DFT results

Within r2SCAN, CdGa4O8Sr [Imm2] is found to have a lattice thermal conductivity along the most conductive direction at 300 K (BTE, r2SCAN) of 1.48 W/(m·K).

CrTiTaO6 [P-421m] was studied in r²SCAN+U (remark: the magnetic order is undecided), where its maximum local magnetic moment equals 2.44 μ_B, its saturation magnetization equals 0.36 T and its energy of the lowest non-ferromagnetic order relative to the ferromagnetic state equals 0.0 meV per magnetic atom.

Within r2SCAN, La3AlBr3 [Pm-3m] is found to have a compression modulus of 43 GPa.

BaBiNO5 [Cm] was studied in r²SCANh, of the electrons alone, at long wavelengths, where its linear birefringence equals 0.102 and its index of refraction (n) equals 1.807.